[HSE06] AgAlSnSe4 in No. 82: theoretical minimum vertical gap between the valence and conduction bands = 2.09 eV, theoretical Eg^SOC = 1.97 eV [lab value: AgAlSnSe4 (tetragonal): band gap 1.85 eV]
[HSE06] Zn2SnGeP4 in No. 82: theoretical minimum vertical gap between the valence and conduction bands = 2.01 eV
[HSE06] Zn4TeS3 in P-43m: theoretical minimum vertical gap between the valence and conduction bands = 2.30 eV
[HSE06] Sr3Al2O6 in No. 139: theoretical minimum vertical gap between the valence and conduction bands = 3.86 eV, theoretical Eg^SOC = 3.68 eV [lab value: Sr3Al2O6 (Pa-3): band gap 6.3 eV]